Calculated properties

According to r2SCAN+rVV10, a Pca2_1 HfO2 (100) slab in vacuum (6 cation layers) (polar axis [001], NH occupying surface O sites at a coverage of 2 per 25 Å² on each face) (remark: not checked against measurements) has a σ_surf along the 5.01 Å cell vector (tension-positive convention) of -2.18 N/m, a surface stress f_⊥ (perpendicular to the 5.01 Å cell edge, positive for tension) of -2.40 N/m and an absolute off-diagonal component of the surface stress tensor, with one axis along the 5.01 Å cell edge of 3.94 N/m.